DFT results

Q: What does HSE06+D3 give for Nb6Mo3O18(SeO3)4(SeO4)2 (Cm, #8)?
A: The formation energy from the elements is -1.67 eV atom⁻¹.

Task: estimate the r²SCAN+rVV10 result for Ca3Cu2P2S (P6_3/mmc, #194).
Answer: formation energy from the elements -1.34 eV atom⁻¹

Q: What does r²SCAN+rVV10 give for YZrTe (I4/mmm, #139)?
A: The formation energy from the elements is -0.99 eV atom⁻¹.

Q: What does r²SCAN+rVV10 give for LiPtBi (P4/nmm, #129)?
A: The formation energy from the elements is -0.43 eV atom⁻¹.

Task: estimate the r2SCAN result for Lu4Pd3 (I4/mmm, #139).
Answer: formation energy from the elements -0.78 eV atom⁻¹

Task: estimate the HSE06+D3 result for Nb2TeSe2O13 (C2).
Answer: formation energy from the elements -1.43 eV atom⁻¹

Q: What does r²SCAN+rVV10 give for CuAlSiTe4 (I-4, #82)?
A: The formation energy from the elements is -0.24 eV atom⁻¹.

Q: What does r²SCAN+rVV10 give for BN (boron nitride) (Fmm2, #42)?
A: The formation energy from the elements is -1.41 eV atom⁻¹.
In experiments on BN (hexagonal, P63/mmc), the formation enthalpy is -60.7 kcal/mol, or -1.32 eV/atom (298 K, combustion calorimetry).

Task: estimate the r²SCAN+rVV10 result for Sr2P2Se6 (P21/c).
Answer: formation energy from the elements -1.14 eV atom⁻¹

Task: estimate the r2SCAN result for Ba2IrTaO6 (Fm-3m, #225).
Answer: formation energy from the elements -2.67 eV atom⁻¹

Q: What does r²SCAN+rVV10 give for Au3I2Br (Cmme, #67)?
A: The formation energy from the elements is -0.05 eV atom⁻¹.

Task: estimate the r2SCAN result for NiInSb (R-3m, #166).
Answer: formation energy from the elements -0.17 eV atom⁻¹